Relaxed structures from a DFT study of Cu on Zn's site at the threading screw (c-type) dislocation in ZnO (P63mc)

They can include metastable forms and reference structures, such as a clean host or a free molecule. Learned potentials proposed many of the starting structures, and made any amorphous part.

The defect in the dipole's cell (CuO336Zn335, charge -1), relaxed in r2SCAN:
672
Lattice="17.7143 -19.567 2.6031 20.9673 19.567 -2.603 0 0 10.4225" pbc="T T T"
O 27.648 12.123 -1.481
O 18.046 12.105 -1.391
O 16.453 14.871 -1.384
O 21.232 12.127 -1.257
O 24.445 12.129 -1.287
O 19.616 14.959 -1.153
Zn 14.752 10.24 -1.06
O 22.836 14.95 -1.094
Zn 27.7 10.242 -0.904
Zn 16.375 12.985 -0.85
Zn 26.092 7.433 -0.769
Zn 16.393 7.48 -0.85
Zn 18.002 10.237 -0.785
O 21.215 17.762 -0.83
Zn 19.612 7.438 -0.661
Zn 21.228 10.246 -0.668
Zn 24.466 10.245 -0.707
Zn 26.089 13.042 -0.695
Zn 17.992 4.652 -0.574
Zn 22.855 7.442 -0.634
Zn 22.844 13.044 -0.587
Zn 19.604 13.055 -0.64
Zn 24.496 4.639 -0.529
Zn 21.237 4.652 -0.473
Zn 17.961 15.848 -0.544
Zn 21.215 15.837 -0.396
Zn 19.63 1.878 -0.231
Zn 22.878 1.872 -0.22
O 5.12 4.653 -0.11
O 32.283 1.887 0.013
Zn 24.446 -0.893 0.13
Zn 1.861 0.904 0.1
Zn 5.106 0.893 0.1
Zn 37.284 0.897 0.141
O 8.299 4.774 0.089
Zn 14.6 -0.889 0.189
Zn 8.306 0.849 0.197
O 9.764 2.127 0.179
O 34.025 4.657 0.23
Zn 27.647 -0.846 0.254
Zn 33.939 0.89 0.252
O 9.989 7.457 0.421
Zn 16.351 -3.665 0.518
Zn 6.718 3.67 0.504
O 11.454 -4.642 0.623
Zn 26.057 -3.665 0.554
O 11.644 4.646 0.609
O 11.596 10.258 0.569
O 30.98 -4.648 0.694
O 30.802 4.65 0.711
Zn 30.872 -1.54 0.824
Zn 11.536 1.543 0.758
O 13.213 7.465 0.791
Zn 27.604 -6.575 0.947
Zn 13.132 -3.586 0.862
Zn 32.479 3.589 0.94
Zn 9.822 3.924 0.931
Zn 8.272 6.582 0.858
O 29.24 7.45 0.925
O 14.809 10.274 0.921
Zn 29.157 -3.921 1.004
O 8.278 -4.613 1.097
O 13.444 1.996 1.086
O 14.834 4.697 1.143
O 16.426 7.47 1.129
O 27.63 10.246 1.074
O 16.399 13.108 1.124
Zn 11.568 -6.496 1.248
O 32.78 -1.995 1.154
O 9.954 -1.714 1.207
O 27.625 4.618 1.174
Zn 11.534 6.526 1.222
O 26.029 7.44 1.207
O 18.019 10.282 1.192
Zn 30.866 -6.52 1.328
O 29.296 1.72 1.277
O 19.613 7.439 1.317
O 22.826 7.443 1.346
O 21.22 10.269 1.31
O 24.428 10.271 1.271
O 19.613 13.103 1.339
O 26.035 13.09 1.286
Zn 9.952 -9.321 1.389
O 5.096 -4.616 1.412
O 17.995 4.611 1.406
Zn 30.92 6.496 1.358
Zn 13.135 9.338 1.389
O 22.822 13.086 1.391
O 17.988 15.923 1.434
Zn 9.973 -3.691 1.514
O 21.216 4.618 1.508
O 24.441 4.618 1.455
Zn 29.305 9.314 1.546
Zn 8.35 -6.511 1.622
O 6.707 -1.813 1.586
O 26.052 1.815 1.635
Zn 29.319 3.695 1.592
Zn 14.732 12.139 1.554
O 21.208 15.893 1.581
Zn 32.481 -3.824 1.738
O 3.49 -1.811 1.747
O 35.692 -1.768 1.722
O 16.356 1.77 1.668
Zn 13.145 3.828 1.66
Zn 27.696 6.51 1.717
Zn 14.752 6.587 1.66
Zn 16.364 9.349 1.71
O 19.594 1.807 1.751
O 22.835 1.811 1.763
Zn 26.064 9.31 1.811
Zn 17.968 12.144 1.84
Zn 27.665 12.082 1.758
Zn 16.306 14.963 1.809
Zn 17.972 6.519 1.909
Zn 19.594 9.323 1.898
Zn 22.833 9.324 1.936
Zn 24.449 12.122 1.943
Zn 6.756 -3.742 2.012
Zn 16.335 3.722 2
Zn 21.215 6.524 2.016
Zn 24.457 6.522 1.962
Zn 21.204 12.126 1.973
O 17.93 -0.992 2.085
O 21.205 -0.979 2.077
O 24.47 -0.981 2.118
O 1.861 0.978 2.083
O 5.128 0.981 2.089
O 37.269 0.994 2.126
Zn 26.096 3.744 2.068
Zn 19.562 14.933 2.081
Zn 22.821 14.912 2.136
Zn 3.5 -3.736 2.179
O 14.565 -1.047 2.223
O 8.353 1.011 2.197
Zn 19.586 3.733 2.183
Zn 22.839 3.734 2.199
O 27.692 -1.007 2.254
Zn 8.261 -0.926 2.281
Zn 11.063 -0.642 2.263
Zn 30.406 0.648 2.329
Zn 27.603 0.932 2.34
Zn 14.634 0.959 2.289
O 33.906 1.049 2.285
O 19.578 -14.916 2.437
O 19.579 -3.753 2.359
O 22.836 -3.749 2.383
Zn 5.118 -0.959 2.447
Zn 33.971 -0.958 2.354
Zn 21.18 17.695 2.392
O 16.309 -14.918 2.533
O 21.213 -6.525 2.529
O 16.325 -3.752 2.496
O 26.087 -3.75 2.544
Zn 1.875 -0.95 2.495
Zn 37.306 -0.944 2.497
Zn 17.964 0.945 2.457
Zn 21.213 0.949 2.491
Zn 24.457 0.958 2.478
O 6.749 3.752 2.494
O 17.957 -12.13 2.631
O 21.203 -12.119 2.587
O 19.583 -9.326 2.608
O 17.964 -6.528 2.59
O 24.459 -6.531 2.649
O 24.42 -12.079 2.718
O 22.821 -9.303 2.651
O 11.543 1.122 2.702
O 14.715 -12.114 2.821
O 16.354 -9.339 2.754
O 14.726 -6.571 2.813
O 13.08 -3.796 2.85
Zn 19.571 -1.834 2.796
Zn 22.827 -1.828 2.819
O 30.879 -1.118 2.766
Zn 3.492 1.825 2.807
O 8.346 6.567 2.834
O 26.07 -9.336 2.859
O 27.679 -6.559 2.923
Zn 16.297 -1.809 2.851
Zn 6.714 1.824 2.917
Zn 35.641 1.805 2.907
O 9.948 3.849 2.883
O 32.428 3.799 2.929
Zn 17.962 -15.88 3.014
Zn 21.199 -15.884 2.993
O 13.102 -9.318 3.021
O 29.282 -3.845 2.955
Zn 26.05 -1.821 2.963
O 9.994 9.317 3.019
O 11.468 -12.112 3.131
Zn 17.978 -4.63 3.115
Zn 21.202 -4.63 3.056
Zn 24.427 -4.626 3.147
Zn 5.094 4.632 3.111
Zn 14.728 -15.901 3.184
Zn 19.592 -13.079 3.18
Zn 22.799 -13.076 3.23
Zn 19.602 -7.448 3.211
Zn 22.805 -7.429 3.245
O 11.491 -6.506 3.228
Zn 9.816 1.919 3.224
O 11.6 6.495 3.204
Zn 16.367 -13.086 3.291
Zn 18.006 -10.269 3.314
Zn 21.195 -10.253 3.264
Zn 16.4 -7.461 3.344
O 30.927 -6.492 3.311
Zn 14.78 -4.674 3.316
Zn 29.152 -1.914 3.286
O 30.847 6.511 3.339
Zn 24.388 -10.229 3.384
O 9.882 -9.31 3.367
Zn 26.006 -7.459 3.443
Zn 13.196 -1.934 3.413
Zn 8.248 4.684 3.394
Zn 34.13 4.67 3.396
O 13.208 9.291 3.369
Zn 13.146 -13.072 3.54
Zn 14.776 -10.257 3.491
Zn 27.58 -4.672 3.465
O 9.766 -3.837 3.484
Zn 32.542 1.935 3.482
O 29.244 9.316 3.526
O 14.818 12.109 3.53
Zn 27.636 -10.239 3.644
Zn 13.171 -7.45 3.649
O 8.249 -6.547 3.602
O 13.141 3.587 3.629
O 29.12 3.842 3.562
O 14.789 6.459 3.634
Zn 9.92 7.448 3.638
O 32.472 -3.582 3.706
O 27.607 6.554 3.698
O 16.411 9.286 3.687
O 27.629 12.11 3.737
Zn 11.556 -10.263 3.8
Zn 29.245 -7.431 3.756
Zn 11.547 -4.621 3.821
O 26.02 9.325 3.79
Zn 11.539 10.259 3.803
O 18.022 12.116 3.816
O 16.431 14.947 3.781
Zn 30.803 -4.631 3.946
Zn 11.473 4.641 3.862
Zn 30.899 4.62 3.91
O 18.002 6.465 3.888
O 24.423 6.48 3.943
O 19.62 9.292 3.876
O 22.827 9.305 3.916
O 24.436 12.144 3.922
Zn 9.953 -7.454 4.017
O 6.675 -3.65 4.001
O 11.345 -1.378 3.974
O 30.695 1.374 4.044
O 16.374 3.646 3.978
O 21.217 6.482 3.994
Zn 13.12 7.44 4.039
O 21.225 12.126 3.953
O 26.028 3.652 4.058
Zn 29.308 7.448 4.14
O 19.612 14.948 4.065
O 22.837 14.954 4.117
O 3.46 -3.676 4.159
O 19.594 3.676 4.162
O 22.813 3.675 4.179
Zn 14.748 10.245 4.152
O 8.176 -0.794 4.261
O 14.616 0.843 4.289
O 27.527 0.795 4.322
Zn 12.777 1.727 4.347
Zn 14.689 4.61 4.335
Zn 27.687 10.231 4.316
Zn 16.359 13.055 4.324
Zn 8.273 -4.762 4.379
Zn 9.556 -2.142 4.354
Zn 32.105 -1.721 4.419
O 5.053 -0.88 4.426
O 33.946 -0.837 4.353
O 17.941 0.89 4.434
Zn 28.905 2.142 4.421
Zn 16.349 7.433 4.357
Zn 26.044 7.479 4.449
Zn 17.976 10.241 4.415
O 21.221 17.758 4.374
O 1.84 -0.893 4.474
O 37.272 -0.887 4.474
O 21.191 0.893 4.47
O 24.405 0.88 4.457
Zn 27.622 4.76 4.456
Zn 19.584 7.439 4.545
Zn 21.211 10.245 4.542
Zn 24.445 10.264 4.506
Zn 26.081 13.055 4.517
Zn 5.098 -4.654 4.638
Zn 17.941 4.638 4.639
Zn 22.828 7.45 4.579
Zn 19.592 13.042 4.569
Zn 22.833 13.05 4.625
Zn 21.2 4.655 4.737
Zn 24.443 4.653 4.682
Zn 17.959 15.825 4.677
O 16.352 -1.871 4.84
O 19.603 -1.874 4.778
O 22.87 -1.871 4.801
O 3.519 1.87 4.79
Zn 16.246 1.854 4.798
Zn 21.214 15.835 4.809
Zn 6.672 -1.872 4.908
O 26.166 -1.862 4.948
Zn 35.58 -1.849 4.852
O 6.816 1.86 4.902
O 35.688 1.877 4.896
O 17.956 -15.814 4.994
O 21.211 -15.822 4.974
O 21.237 -4.637 5.034
Zn 3.461 -1.879 4.984
Zn 19.558 1.874 4.972
Zn 22.805 1.877 4.999
Zn 26.017 1.871 4.958
O 17.964 -4.641 5.093
O 24.503 -4.642 5.131
O 5.152 4.636 5.094
O 14.7 -15.817 5.163
O 19.597 -13.043 5.158
O 22.835 -13.038 5.209
O 21.258 -10.247 5.213
O 19.611 -7.39 5.162
O 22.862 -7.424 5.224
O 29.494 -1.885 5.219
O 10.145 1.882 5.155
O 16.341 -13.046 5.268
O 17.951 -10.281 5.281
O 16.378 -7.478 5.321
O 14.787 -4.766 5.296
Zn 17.986 -0.893 5.306
Zn 21.229 -0.903 5.304
Zn 24.492 -0.893 5.347
Zn 1.887 0.901 5.311
Zn 5.147 0.893 5.317
Zn 37.325 0.894 5.347
Zn 17.951 -17.735 5.425
O 24.464 -10.221 5.359
O 26.1 -7.448 5.419
O 27.753 -4.654 5.436
O 13.325 -2.119 5.388
Zn 14.783 -0.843 5.405
Zn 8.491 0.886 5.401
O 8.408 4.65 5.364
O 34.133 4.78 5.377
O 13.109 -12.996 5.515
O 14.725 -10.227 5.468
Zn 27.837 -0.887 5.459
Zn 34.122 0.848 5.469
O 32.669 2.133 5.458
O 13.099 -7.45 5.632
Zn 19.607 -3.686 5.588
Zn 22.849 -3.68 5.612
O 10.004 7.445 5.618
Zn 19.591 -14.94 5.669
O 29.342 -7.458 5.736
Zn 16.369 -3.663 5.708
Zn 6.742 3.662 5.734
Zn 16.359 -14.949 5.77
Zn 21.197 -12.093 5.818
O 11.491 -10.251 5.781
Zn 18.012 -6.493 5.818
Zn 21.217 -6.484 5.77
O 11.444 -4.637 5.819
Zn 26.083 -3.661 5.786
O 11.634 4.643 5.835
O 11.599 10.247 5.783
Zn 17.995 -12.141 5.863
Cu 19.549 -9.288 5.9
Zn 22.798 -9.283 5.892
Zn 24.449 -6.473 5.886
O 30.973 -4.65 5.919
O 30.791 4.654 5.908
Zn 14.787 -12.109 6.038
Zn 24.389 -12.091 5.96
Zn 16.408 -9.328 5.988
O 9.877 -7.455 6
Zn 11.553 -1.536 5.968
Zn 30.899 1.545 6.038
O 13.202 7.441 6.015
Zn 26.039 -9.303 6.091
Zn 14.816 -6.573 6.065
Zn 27.667 -6.491 6.142
Zn 13.266 -3.917 6.14
Zn 29.298 -3.585 6.148
Zn 9.957 3.587 6.074
Zn 8.328 6.495 6.051
O 29.23 7.479 6.123
O 14.81 10.248 6.13
Zn 13.165 -9.321 6.25
Zn 32.613 3.926 6.221
O 9.646 -1.989 6.298
O 14.812 4.612 6.308
O 16.41 7.436 6.334
O 27.643 10.289 6.295
O 16.45 13.014 6.304
Zn 11.562 -12.127 6.373
Zn 11.556 -6.518 6.431
O 8.256 -4.689 6.354
O 13.136 1.716 6.418
O 28.992 1.999 6.366
O 27.605 4.703 6.431
O 26.017 7.478 6.427
O 18.03 10.235 6.393
O 32.475 -1.717 6.489
Zn 11.52 6.496 6.459
Zn 30.905 6.527 6.544
O 19.619 7.426 6.525
O 21.228 10.264 6.522
O 24.43 10.286 6.484
O 26.053 13.108 6.496
Zn 9.954 -9.327 6.597
Zn 30.855 -6.496 6.566
O 5.093 -4.604 6.618
O 17.996 4.614 6.622
O 22.83 7.442 6.558
Zn 13.137 9.316 6.598
O 19.631 13.086 6.55
O 22.837 13.09 6.603
Zn 13.117 3.692 6.725
O 21.224 4.614 6.718
O 24.444 4.614 6.662
Zn 14.751 12.116 6.745
O 18.029 15.917 6.667
Zn 32.454 -3.692 6.803
O 35.719 -1.813 6.849
O 16.384 1.813 6.796
Zn 14.74 6.51 6.833
Zn 29.31 9.34 6.76
O 21.242 15.894 6.789
Zn 8.338 -6.58 6.871
Zn 9.945 -3.821 6.872
O 6.734 -1.765 6.881
O 26.081 1.772 6.931
Zn 16.363 9.317 6.91
O 3.495 -1.803 6.966
O 19.602 1.81 6.955
O 22.844 1.805 6.981
Zn 29.29 3.828 6.951
Zn 27.686 6.588 6.966
Zn 26.073 9.35 7.031
Zn 17.972 6.521 7.118
Zn 19.61 9.305 7.11
Zn 22.844 9.323 7.148
Zn 18.01 12.082 7.053
Zn 16.437 14.806 7.064
Zn 6.754 -3.718 7.212
Zn 16.335 3.742 7.221
Zn 21.222 6.518 7.228
Zn 24.461 6.519 7.174
Zn 21.227 12.119 7.186
Zn 24.47 12.138 7.155
O 17.965 -0.982 7.295
O 21.232 -0.979 7.288
O 24.505 -0.994 7.332
O 1.883 0.981 7.295
O 5.159 0.995 7.301
O 37.302 0.985 7.336
Zn 26.098 3.723 7.269
Zn 19.613 14.913 7.29
Zn 22.855 14.916 7.348
O 17.969 -17.691 7.408
Zn 3.501 -3.73 7.396
O 14.739 -1.009 7.407
O 8.524 1.051 7.436
Zn 19.592 3.734 7.389
Zn 22.846 3.73 7.416
Zn 8.456 -0.955 7.504
O 27.868 -1.048 7.492
Zn 31.369 -0.641 7.543
Zn 12.027 0.647 7.474
Zn 14.831 0.928 7.492
O 34.079 1.01 7.47
O 19.599 -14.923 7.65
O 22.854 -3.756 7.593
O 19.599 -3.749 7.571
Zn 34.17 -0.928 7.554
Zn 27.8 0.959 7.563
Zn 21.252 17.691 7.611
O 16.342 -3.75 7.7
Zn 37.314 -0.955 7.693
Zn 1.876 -0.948 7.706
Zn 5.125 -0.943 7.672
Zn 21.217 0.948 7.702
Zn 24.467 0.944 7.704
Zn 17.974 0.957 7.654
O 6.763 3.754 7.714
O 16.337 -14.92 7.751
O 17.968 -12.145 7.843
O 21.225 -12.138 7.802
O 17.976 -6.53 7.804
O 21.217 -6.536 7.754
O 26.106 -3.753 7.765
O 24.465 -12.128 7.937
O 19.577 -9.352 7.874
O 22.838 -9.326 7.875
O 24.467 -6.531 7.865
O 11.547 -1.117 7.913
O 14.752 -12.071 8.018
O 16.357 -9.325 7.966
O 14.745 -6.558 8.042
Zn 19.602 -1.829 8.01
Zn 22.856 -1.835 8.026
O 30.892 1.123 7.981
Zn 3.516 1.833 8.015
O 8.36 6.57 8.027
O 26.081 -9.343 8.068
O 27.699 -6.572 8.117
O 13.142 -3.843 8.092
O 29.346 -3.798 8.136
Zn 16.378 -1.823 8.124
Zn 26.132 -1.806 8.113
Zn 6.792 1.809 8.067
O 10.008 3.798 8.063
Zn 17.983 -15.885 8.227
Zn 21.221 -15.888 8.203
O 13.101 -9.304 8.23
Zn 35.721 1.824 8.18
O 32.49 3.85 8.172
O 9.983 9.312 8.231
Zn 17.999 -4.631 8.309
Zn 21.219 -4.635 8.261
Zn 5.11 4.625 8.332
Zn 14.744 -15.903 8.376
Zn 19.606 -13.087 8.389
Zn 22.822 -13.094 8.437
O 11.48 -12.096 8.357
Zn 21.205 -10.272 8.448
Zn 19.603 -7.465 8.406
O 11.49 -6.486 8.414
Zn 24.448 -4.624 8.369
Zn 13.275 -1.914 8.433
O 11.597 6.505 8.44
Zn 16.372 -13.089 8.495
Zn 17.986 -10.29 8.51
Zn 22.82 -7.443 8.45
O 30.927 -6.51 8.547
Zn 32.619 1.919 8.504
Zn 8.309 4.673 8.531
O 30.845 6.499 8.526
Zn 24.416 -10.265 8.581
O 9.883 -9.28 8.578
Zn 16.418 -7.458 8.568
Zn 26.025 -7.46 8.64
Zn 14.842 -4.675 8.602
Zn 27.645 -4.67 8.602
Zn 9.892 1.936 8.626
O 13.206 9.304 8.578
Zn 14.78 -10.228 8.705
Zn 29.232 -1.933 8.69
O 13.323 3.838 8.696
Zn 34.191 4.678 8.683
O 29.25 9.301 8.738
O 14.828 12.101 8.728
Zn 13.196 -12.988 8.768
Zn 13.17 -7.435 8.849
O 8.301 -6.452 8.845
O 32.654 -3.84 8.773
O 9.948 -3.58 8.84
O 14.84 6.546 8.814
Zn 27.64 -10.258 8.852
O 29.299 3.588 8.918
O 27.659 6.465 8.94
Zn 9.917 7.445 8.86
O 16.43 9.318 8.891
Zn 11.553 -10.238 9.015
Zn 29.246 -7.443 8.976
Zn 11.542 4.62 9.034
O 26.044 9.296 9.007
Zn 11.532 10.248 9.012
Zn 11.617 -4.633 9.073
Zn 30.875 -4.619 9.118
O 18.023 6.476 9.1
O 19.637 9.289 9.089
O 22.84 9.3 9.127
O 6.716 -3.641 9.19
O 11.742 1.38 9.187
O 16.414 3.65 9.212
O 26.069 3.648 9.247
Zn 30.967 4.638 9.16
O 21.238 6.479 9.206
O 24.446 6.469 9.153
Zn 13.136 7.449 9.231
Zn 9.971 -7.43 9.251
O 31.079 -1.375 9.255
O 3.495 -3.673 9.375
O 19.631 3.675 9.369
O 22.851 3.675 9.394
Zn 29.325 7.437 9.371
Zn 8.402 -4.603 9.547
O 8.473 -0.836 9.503
O 34.247 -0.793 9.535
O 14.913 0.795 9.473
Zn 6.741 -7.424 9.568
Zn 32.869 -2.141 9.633
Zn 10.315 -1.721 9.56
O 5.149 -0.887 9.649
O 27.823 0.838 9.562
O 18.036 0.88 9.634
Zn 29.662 1.726 9.629
Zn 13.533 2.142 9.565
Zn 27.75 4.61 9.624
Zn 14.817 4.761 9.59
O 1.899 -0.891 9.685
O 37.368 -0.876 9.673
O 21.251 0.893 9.681
O 24.5 0.888 9.681
Zn 5.15 -4.633 9.851
Zn 6.845 -1.85 10.011
O 19.571 -1.872 9.993
O 22.836 -1.876 10.008
O 3.488 1.876 9.997
O 16.274 -1.861 10.11
O 26.082 -1.877 10.102
O 6.736 1.879 10.056
Zn 16.418 1.871 10.117
Zn 26.19 1.853 10.061
O 17.968 -15.814 10.208
O 21.221 -15.814 10.184
O 21.206 -4.646 10.242
Zn 3.533 -1.871 10.187
Zn 35.756 -1.869 10.171
O 35.61 1.866 10.165
O 24.465 -4.652 10.349
O 17.938 -4.64 10.294
O 14.717 -15.813 10.367
O 19.59 -13.033 10.369
O 22.831 -13.042 10.416
O 21.21 -10.24 10.434
O 19.579 -7.437 10.394
O 22.832 -7.436 10.428
O 12.943 -1.88 10.365
O 16.343 -13.03 10.477
O 17.957 -10.246 10.49
O 16.337 -7.44 10.544
Zn 17.944 -0.895 10.523
Zn 21.203 -0.903 10.516
Zn 17.976 -17.736 10.641
O 24.438 -10.243 10.557
O 26.05 -7.494 10.618
O 27.638 -4.776 10.582
O 14.68 -4.649 10.573
O 13.125 -13.001 10.744
O 14.723 -10.221 10.682
O 29.102 -2.129 10.666
O 13.083 -7.443 10.829
Zn 19.584 -3.683 10.801
Zn 22.82 -3.683 10.824
Zn 19.599 -14.934 10.88
Zn 16.375 -14.936 10.972
Zn 21.203 -12.115 11.033
O 11.49 -10.248 10.992
O 29.322 -7.461 10.96
Zn 17.985 -6.476 11.038
Zn 21.199 -6.484 10.977
Zn 17.99 -12.124 11.076
Zn 19.592 -9.3 11.054
Zn 22.8 -9.291 11.099
Zn 24.423 -6.485 11.09
Zn 24.399 -12.113 11.163
Zn 16.389 -9.299 11.204
O 9.887 -7.444 11.226
Zn 14.796 -12.097 11.267
Zn 26.013 -9.338 11.302
Zn 14.76 -6.494 11.262
Zn 13.161 -9.306 11.464
Zn 11.558 -12.126 11.574
O 17.938 -17.689 12.624
